{"formula": "trigonal Ga6NP4As", "sg": "P3m1", "xc": "GFN1-xTB (tight binding)", "elastic constant C44 [GPa]": 29.00, "Poisson's ratio (Hill average)": 0.285, "Vickers hardness (empirical estimate) [GPa]": 5.228, "longitudinal speed of sound in a polycrystal [km/s]": 5.288, "transverse speed of sound in a polycrystal [km/s]": 2.901, "elastic Debye temperature [K]": 347.7}
{"formula": "tetragonal MgLaAgSi2", "sg": "I-4m2", "xc": "PET-MAD-S 1.6 (machine-learned potential)", "elastic constant C44 [GPa]": 48.18, "Poisson's ratio (Hill average)": 0.244, "longitudinal speed of sound in a polycrystal [km/s]": 5.032, "transverse speed of sound in a polycrystal [km/s]": 2.929, "elastic Debye temperature [K]": 353.6}
{"formula": "tetragonal Rb2VSeCl5", "sg": "I4mm", "xc": "PET-MAD-S 1.6 (machine-learned potential)", "elastic constant C44 [GPa]": 11.18, "Poisson's ratio (Hill average)": 0.262, "longitudinal speed of sound in a polycrystal [km/s]": 3.070, "transverse speed of sound in a polycrystal [km/s]": 1.743, "elastic Debye temperature [K]": 191.6}
{"formula": "CdSnCl6", "sg": "P312", "xc": "MACE-MPA-0 (machine-learned potential)", "elastic constant C44 [GPa]": 8.53, "Poisson's ratio (Hill average)": 0.310, "longitudinal speed of sound in a polycrystal [km/s]": 3.060, "transverse speed of sound in a polycrystal [km/s]": 1.605, "elastic Debye temperature [K]": 180.0}
{"formula": "Ti4Ru5Al", "sg": "P4/mmm", "xc": "SevenNet-l3i5 (machine-learned potential)", "elastic constant C44 [GPa]": 62.59, "Poisson's ratio (Hill average)": 0.365, "longitudinal speed of sound in a polycrystal [km/s]": 6.501, "transverse speed of sound in a polycrystal [km/s]": 2.995, "elastic Debye temperature [K]": 412.4}
{"formula": "Zr2In2C", "sg": "R-3m", "xc": "PET-OMAD-S (machine-learned potential)", "elastic constant C44 [GPa]": 8.03, "Poisson's ratio (Hill average)": 0.358}
{"formula": "rhombohedral Cd2SeTe", "sg": "R3m", "case": "constrained to the Hg2SeTe lattice", "xc": "PET-OMat-S (machine-learned potential)", "elastic constant C44 [GPa]": 12.96, "Poisson's ratio (Hill average)": 0.314, "longitudinal speed of sound in a polycrystal [km/s]": 3.191, "transverse speed of sound in a polycrystal [km/s]": 1.663, "elastic Debye temperature [K]": 171.2}
{"formula": "trigonal RbInBiH", "sg": "P3m1", "case": "constrained to the CsInBiH lattice", "xc": "r2SCAN+rVV10", "elastic constant C44 [GPa]": 10.01, "Poisson's ratio (Hill average)": 0.215, "longitudinal speed of sound in a polycrystal [km/s]": 2.460, "transverse speed of sound in a polycrystal [km/s]": 1.482, "elastic Debye temperature [K]": 152.7}
{"formula": "hexagonal VCo3B2", "sg": "P6/mmm", "xc": "PET-OMat-S (machine-learned potential)", "elastic constant C44 [GPa]": 167.0, "Poisson's ratio (Hill average)": 0.299, "longitudinal speed of sound in a polycrystal [km/s]": 7.239, "transverse speed of sound in a polycrystal [km/s]": 3.876, "elastic Debye temperature [K]": 607.3}
{"formula": "trigonal SnGeSb", "sg": "P-3m1", "xc": "PET-MAD-S 1.6 (machine-learned potential)", "elastic constant C44 [GPa]": 0.57, "Poisson's ratio (Hill average)": 0.354}
{"formula": "trigonal Ga2B6N5P3", "sg": "P3m1", "xc": "MACE-MPA-0 (machine-learned potential)", "elastic constant C44 [GPa]": 73.22, "Poisson's ratio (Hill average)": 0.324, "longitudinal speed of sound in a polycrystal [km/s]": 8.727, "transverse speed of sound in a polycrystal [km/s]": 4.456, "elastic Debye temperature [K]": 701.4}
{"formula": "tetragonal TiCuSiP", "sg": "P4/nmm", "xc": "MACE-MPA-0 (machine-learned potential)", "elastic constant C44 [GPa]": 81.13, "Poisson's ratio (Hill average)": 0.234, "longitudinal speed of sound in a polycrystal [km/s]": 6.537, "transverse speed of sound in a polycrystal [km/s]": 3.852, "elastic Debye temperature [K]": 532.8}
{"formula": "tetragonal Y3ZrRh4", "sg": "P4/mmm", "xc": "PET-OMAD-S (machine-learned potential)", "elastic constant C44 [GPa]": 39.18, "Poisson's ratio (Hill average)": 0.366, "longitudinal speed of sound in a polycrystal [km/s]": 4.446, "transverse speed of sound in a polycrystal [km/s]": 2.044, "elastic Debye temperature [K]": 257.8}
{"formula": "rhombohedral Ni2CuAl4", "sg": "R-3m", "xc": "MACE-MPA-0 (machine-learned potential)", "elastic constant C44 [GPa]": 60.90, "Poisson's ratio (Hill average)": 0.286, "longitudinal speed of sound in a polycrystal [km/s]": 6.623, "transverse speed of sound in a polycrystal [km/s]": 3.627, "elastic Debye temperature [K]": 506.2}
{"formula": "tetragonal Pb2Sn2STe3", "sg": "P4/mmm", "xc": "GGA-PBEsol", "elastic constant C44 [GPa]": 15.30, "Poisson's ratio (Hill average)": 0.255, "longitudinal speed of sound in a polycrystal [km/s]": 3.444, "transverse speed of sound in a polycrystal [km/s]": 1.976, "elastic Debye temperature [K]": 209.3}
{"formula": "tetragonal CrFeAl", "sg": "I4mm", "xc": "SevenNet-l3i5 (machine-learned potential)", "remark": "doubtful: it relaxed to a cell whose proportions differ from the given one's by over 8%", "elastic constant C44 [GPa]": 92.29, "Poisson's ratio (Hill average)": 0.335, "longitudinal speed of sound in a polycrystal [km/s]": 6.473, "transverse speed of sound in a polycrystal [km/s]": 3.227, "elastic Debye temperature [K]": 471.3}
{"formula": "NaLaIn2I6", "sg": "R3", "xc": "PET-OMat-S (machine-learned potential)", "elastic constant C44 [GPa]": 4.36, "Poisson's ratio (Hill average)": 0.370, "longitudinal speed of sound in a polycrystal [km/s]": 1.919, "transverse speed of sound in a polycrystal [km/s]": 0.870, "elastic Debye temperature [K]": 81.04}
{"formula": "hexagonal NbPd3Ge2", "sg": "P63/mmc", "xc": "MACE-MPA-0 (machine-learned potential)", "elastic constant C44 [GPa]": 32.29, "Poisson's ratio (Hill average)": 0.415, "longitudinal speed of sound in a polycrystal [km/s]": 4.448, "transverse speed of sound in a polycrystal [km/s]": 1.693, "elastic Debye temperature [K]": 230.4}
{"formula": "tetragonal FeSn4", "sg": "P4/mcc", "xc": "PET-OMat-S (machine-learned potential)", "remark": "doubtful: it relaxed to a cell whose proportions differ from the given one's by over 8%", "elastic constant C44 [GPa]": 30.28, "Poisson's ratio (Hill average)": 0.335, "longitudinal speed of sound in a polycrystal [km/s]": 3.296, "transverse speed of sound in a polycrystal [km/s]": 1.641, "elastic Debye temperature [K]": 190.8}
{"formula": "trigonal TaTi2Si2C5", "sg": "P3m1", "xc": "MACE-MPA-0 (machine-learned potential)", "elastic constant C44 [GPa]": 48.87, "Poisson's ratio (Hill average)": 0.332, "longitudinal speed of sound in a polycrystal [km/s]": 6.723, "transverse speed of sound in a polycrystal [km/s]": 3.371, "elastic Debye temperature [K]": 488.4}
{"formula": "tetragonal In5SiS4", "sg": "I4/m", "xc": "PET-OMAD-S (machine-learned potential)", "elastic constant C44 [GPa]": 22.76, "Poisson's ratio (Hill average)": 0.294, "longitudinal speed of sound in a polycrystal [km/s]": 4.201, "transverse speed of sound in a polycrystal [km/s]": 2.268, "elastic Debye temperature [K]": 271.1}
{"formula": "hexagonal HgZnTe2", "sg": "P63mc", "xc": "Stillinger-Weber (force field)", "elastic constant C44 [GPa]": 13.70, "Poisson's ratio (Hill average)": 0.341, "longitudinal speed of sound in a polycrystal [km/s]": 3.179, "transverse speed of sound in a polycrystal [km/s]": 1.562, "elastic Debye temperature [K]": 166.4}
{"formula": "tetragonal SbICl6", "sg": "P-421m", "xc": "SevenNet-l3i5+D3(BJ) (machine-learned potential)", "elastic constant C44 [GPa]": 1.40, "Poisson's ratio (Hill average)": 0.362}
{"formula": "tetragonal CaFeAgSi2", "sg": "I-4m2", "xc": "PET-OMat-S (machine-learned potential)", "remark": "not the ground state", "elastic constant C44 [GPa]": 52.08, "Poisson's ratio (Hill average)": 0.272, "longitudinal speed of sound in a polycrystal [km/s]": 5.487, "transverse speed of sound in a polycrystal [km/s]": 3.072, "elastic Debye temperature [K]": 392.0}
{"formula": "tetragonal Sc5PdAl4", "sg": "P4/mmm", "xc": "r²SCAN", "elastic constant C44 [GPa]": 75.33, "Poisson's ratio (Hill average)": 0.302}
{"formula": "tetragonal Au3Pd", "sg": "I4/mmm", "xc": "EAM (force field)", "elastic constant C44 [GPa]": 48.98, "Poisson's ratio (Hill average)": 0.411, "longitudinal speed of sound in a polycrystal [km/s]": 3.500, "transverse speed of sound in a polycrystal [km/s]": 1.363, "elastic Debye temperature [K]": 181.0}
{"formula": "rhombohedral Ge3Si3N8", "sg": "R3", "xc": "PET-OMat-S (machine-learned potential)", "elastic constant C44 [GPa]": 108.6, "Poisson's ratio (Hill average)": 0.263, "Vickers hardness (empirical estimate) [GPa]": 18.44, "longitudinal speed of sound in a polycrystal [km/s]": 9.088, "transverse speed of sound in a polycrystal [km/s]": 5.152, "elastic Debye temperature [K]": 774.5}
{"formula": "HgZn7S7Se", "sg": "P3m1", "xc": "Stillinger-Weber (force field)", "elastic constant C44 [GPa]": 22.36, "Poisson's ratio (Hill average)": 0.366, "longitudinal speed of sound in a polycrystal [km/s]": 4.696, "transverse speed of sound in a polycrystal [km/s]": 2.156, "elastic Debye temperature [K]": 263.5}
{"formula": "cubic Ba2UMgS6", "sg": "Fm-3m", "xc": "GGA-PBEsol", "elastic constant C44 [GPa]": 22.17, "Poisson's ratio (Hill average)": 0.298, "longitudinal speed of sound in a polycrystal [km/s]": 4.497, "transverse speed of sound in a polycrystal [km/s]": 2.413, "elastic Debye temperature [K]": 275.3}
{"formula": "tetragonal Nb3Co", "sg": "P4/mmm", "xc": "MACE-MPA-0 (machine-learned potential)", "elastic constant C44 [GPa]": 49.22, "Poisson's ratio (Hill average)": 0.375, "longitudinal speed of sound in a polycrystal [km/s]": 5.622, "transverse speed of sound in a polycrystal [km/s]": 2.518, "elastic Debye temperature [K]": 332.6}
{"formula": "rhombohedral Sr2AuGa", "sg": "R3m", "xc": "PET-OMat-S (machine-learned potential)", "elastic constant C44 [GPa]": 7.23, "Poisson's ratio (Hill average)": 0.223, "longitudinal speed of sound in a polycrystal [km/s]": 2.283, "transverse speed of sound in a polycrystal [km/s]": 1.363, "elastic Debye temperature [K]": 136.0}
{"formula": "TiMoCN", "sg": "P4/mmm", "xc": "PET-OMAD-S (machine-learned potential)", "elastic constant C44 [GPa]": 115.5, "Poisson's ratio (Hill average)": 0.278, "longitudinal speed of sound in a polycrystal [km/s]": 7.864, "transverse speed of sound in a polycrystal [km/s]": 4.358, "elastic Debye temperature [K]": 675.2}